Compound  Symmetry  Case  Method  Remark  Substitution energy [eV]
famatinite Cu3SbS4  -  tantalum dopant on an antimony site, 1 in 4  r2SCAN+SOC  doubtful: it includes the strain energy of another functional's geometry  -2.8
Hf2SnS4Se2  P-3m1  Te substituting for Se, 1 in 8  rVV10  -  0.7
Y4As3Te  P6_3/mmc  iodine dopant on a tellurium site, 1 in 6  r2SCAN+SOC  doubtful: it includes the strain energy of another functional's geometry  1.1
Nb2Cr3Fe  R-3m  Ti substituting for Nb, 1 in 8  TM  doubtful: it includes the strain energy of another functional's geometry  -0.2
Ge11Si  C2  tin dopant on a silicon site, 1 in 4  PBEsol  -  0.2
monoclinic WO3  P2_1/c  zirconium dopant on a tungsten site (site 2 of 2), 1 in 8  LDA  doubtful: it includes the strain energy of another functional's geometry  1.2
Ta2NbWS8  P3m1  chlorine dopant on a sulfur site (site 4 of 8), 1 in 32  GAM  doubtful: it includes the strain energy of another functional's geometry  -0.9
hexagonal V5Si3  -  titanium dopant on a vanadium site (15-fold site), 1 in 20  r2SCAN+rVV10  doubtful: it includes the strain energy of another functional's geometry  -0.6
Mg2AuGa2  C2/m  aluminum dopant on a magnesium site (9-fold site), 1 in 12  rev-vdW-DF2  doubtful: it includes the strain energy of another functional's geometry  0.5
Sc6RuTe2  P31m  iodine dopant on a tellurium site, 1 in 6  r2SCAN  -  1.4
TaMo  I4/mmm  titanium dopant on a tantalum site (8-fold site), 1 in 16  HSE06  -  0.3
Y4Se3O2  C2/m  sulfur dopant on a selenium site (6-fold site), 1 in 9  HSE06  -  -0.6
V6MnCo  P4/mmm  Ni substituting for Co, 1 in 4  PBEsol  -  0.4
Zr3Ir2NiZn2Ga  Cm  Hf substituting for Zr (site 1 of 2), 1 in 9  rVV10  doubtful: it includes the strain energy of another functional's geometry  0.0
Zn2In2S5  R3m  phosphorus dopant on a sulfur site (next to 1 Zn), 1 in 20  PET-OMat-S+D3(BJ) (machine-learned potential)  -  2.1
BaPd2Sb2  P4/nmm  Pb substituting for Sb (4-fold site), 1 in 12  PBEsol  doubtful: it relaxed to a cell whose proportions differ from the given one's by over 8%  0.6
W2B  I4/mcm  niobium dopant on a tungsten site, 1 in 16  optB88-vdW  doubtful: it includes the strain energy of another functional's geometry  -0.5
Pb3SnSe2Te2  P4mm  Sb substituting for Sn, 1 in 4  r2SCAN  doubtful: it includes the strain energy of another functional's geometry  1.0
Ba2Ga3Si  P-6m2  antimony dopant on a silicon site, 1 in 4  PBEsol  -  -0.5
Y2Au3Al4Sn  C222  gallium dopant on an aluminum site (site 1 of 3), 1 in 12  r2SCAN+SOC  doubtful: it includes the strain energy of another functional's geometry  0.4
hexagonal LiO  P6_3/mmc  lead dopant on a lithium site (site 1 of 2), 1 in 36  OFR2  doubtful: it includes the strain energy of another functional's geometry  5.0
Zr3Fe  Cmcm  Ru substituting for Fe, 1 in 6  PBEsol  -  -0.4
MgScGa  P31m  silicon dopant on a gallium site (next to 6 Mg and 3 Sc), 1 in 9  PBEsol  -  0.1
Ca2CoCuN2  Pmmm  iridium dopant on a cobalt site, 1 in 4  optPBE-vdW  doubtful: it includes the strain energy of another functional's geometry  0.0